phonons alone in r2SCAN, at 300 K run on TiNbB4 (P6/mmm) finished: mean free path of electrons at 300 K in r2SCAN = 16.0 nm
phonons alone in r2SCAN, at 300 K run on Li3Pt3H4 (Pmmm) finished: mean free path of electrons at 300 K in r2SCAN = 31.6 nm
phonons alone in r2SCAN, at 300 K run on Li2MgAl (F-43m) finished: mean free path of electrons at 300 K in r2SCAN = 16.7 nm
phonons alone in r2SCAN, at 300 K run on Pd2Hg (Cmmm) finished: mean free path of electrons at 300 K in r2SCAN = 25.2 nm